Simulation summary

RPBE run on rock-salt SnP (space group Fm-3m) finished: lattice constant a = 5.6343 Å [observed: a = 5.536 Å (NaCl type)]
DFT-r2SCAN run on polar Pca2₁ phase of ZrO2 with 3.12 cat.% Mg and 3.12 cat.% W, zero pressure, one Zr30MgWO64 SQS (remark: not checked against measurements) finished: lattice constant a = 5.283 Å, lattice constant b = 5.062 Å, lattice constant c = 5.091 Å